Simulation summary

We ran DFT (PBEsol) on the (010) surface of MgLa2TiO6 [P21/c] (5.6 Å film) and found that its calculated bandgap is 3.3 eV.
When substitutional Br on the Se site in ZnCdSSe [P3m1] (site fraction 1/9) is calculated with DFT (PBEsol), the ΔE_sub is 0.6 eV.